Calculated properties

LAK on r2SCAN geometries run on amorphous InGaZnO4 (cooled at 270 K/ps), O atom (bonded to 2 In, 1 Ga and 1 Zn; 3.92 Å from the defect) at interstitial H (charge +1; as a hydroxyl; nearest metals Zn at 2.4 Å, Zn at 2.5 Å, Ga at 2.6 Å, In at 2.8 Å and Zn at 2.8 Å) (remark: such values missed their lab check; a learned potential made the glass; includes a lasting rearrangement of the glass) finished: ¹⁷O quadrupole coupling C_Q (eQV_zz/h) = 2.89 MHz